Compound & Space group & System & Functional & Remark & Result \\
\hline
HfN2Nb & #187 & B dopant on a N site (next to 3 Hf and 3 Nb), on 1 of 24 sublattice sites & SOGGA & - & density of electronic states g(E) within roughly 0.4 eV on either side of the Fermi level 0.285 states/eV per atom \\
Ba2HgSb2 & #36 & - & PET-OMat-S (machine-learned potential) & - & cell volume per atom 39.1 Å3/atom \\
As4Ga4InN & #8 & neutral In antisite on the Ga site (site 1 of 4), 30 atoms per supercell & B3PW91 & - & calculated maximum bandgap in the neighbourhood of the Fermi energy 0.502 eV; calculated energy of the lowest unoccupied state relative to the highest occupied state 0.502 eV \\
FeOPdTe & #129 & (100) surface plane, 5.8 Å thick layer & rMS-RPBEl & doubtful: it includes the strain energy of another functional's geometry & surface energy γ 0.49 J/m^2 \\
NbRuNiAl & F-43m & - & GGA-PBEsol & - & cell volume per atom 13.9 Å3/atom \\
Cu2SnTe3 & #44 & (010) surface plane, 12.9 Å thick layer & LDA & - & density of electronic states g(E) within roughly 0.2 eV on either side of the Fermi level 0.100 states/eV per atom \\
In2Ga2N3As & R3m & neutral N vacancy (next to 1 Ga), 32-atom cell & GGA-PBEsol & - & density of electronic states g(E) within roughly 0.4 eV on either side of the Fermi level 0.137 states/eV per atom \\
B2 CuPd & #221 & Ti dopant on a Pd site, on 1 of 16 sublattice sites & SevenNet-0 (machine-learned potential) & - & substitution energy E_sub -1.16 eV \\
Ag2HgSe2SnTe2 & #5 & Cd dopant on an Ag site, on 1 of 8 sublattice sites & PET-OMat-S (machine-learned potential) & - & substitution energy E_sub -0.61 eV \\
Hf2SnSe6 & - & neutral Se-on-Sn antisite in a sheet, 36-atom cell & HSE & - & valence band maximum below the vacuum level 6.51 eV \\
CdMgTe5Zn3 & #8 & (010) surface plane, 4.4 Å thick layer & r²SCAN+rVV10+SOC & doubtful: it includes the strain energy of another functional's geometry & surface energy γ 0.35 J/m^2 \\
Mo2Ta3W2 & #2 & (001) surface plane, 11.9 Å thick layer & TM & - & density of electronic states g(E) within roughly 0.2 eV on either side of the Fermi level 0.743 states/eV per atom \\